Calculations on the reaction SiH3(g) + Cl* → SiH3Cl(g) (abstraction by a radical) at a surface Si atom on Cl/Si(111) (1.15 nm² cell) with transition-state theory on HSE06-D3(BJ)//r2SCAN+rVV10 (remark: r2SCAN+rVV10 missed its lab check on barriers; a barrierless path may exist) yield a log10 reaction rate (s⁻¹ per free site, from the gas, 1 Torr, 400 °C) of 3.6, a log10 reaction rate (s⁻¹ per free site, from the gas, 1 Torr, 600 °C) of 3.8, a log10 reaction rate (s⁻¹ per free site, from the gas, 1 Torr, 800 °C) of 4.0 and a log10 reaction rate (s⁻¹ per free site, from the gas, 1 Torr, 1000 °C) of 4.1.
With transition-state theory on RPBE//r2SCAN+rVV10, we obtain for the reaction O-SiMe2(NMe2)* + H2O2 → O-SiMe(NMe2)(OMe)* + H2O (oxidant's insertion; following O-H* + SiMe2(NMe2)2 → O-SiMe2(NMe2)* + HNMe2; the grafted Si is bonded to one O of the surface) on α-cristobalite SiO2(101) with 4.9 single Si-OH groups per nm² (1.63 nm² cell) (remark: not checked against measurements; a structure isn't fully relaxed) a base-10 logarithm of the per-site rate (s⁻¹, per free site) of barrier crossing from the gas at 1 Torr and 100 °C of -19.9, a base-10 logarithm of the per-site rate (s⁻¹, per free site) of barrier crossing from the gas at 1 Torr and 200 °C of -15.3, a base-10 logarithm of the per-site rate (s⁻¹, per free site) of barrier crossing from the gas at 1 Torr and 300 °C of -12.3, a base-10 logarithm of the per-site rate (s⁻¹, per free site) of barrier crossing from the gas at 1 Torr and 400 °C of -10.2 and a base-10 logarithm of the rate constant (s⁻¹) at 100 °C, with the adsorbed state as the initial state of -10.2.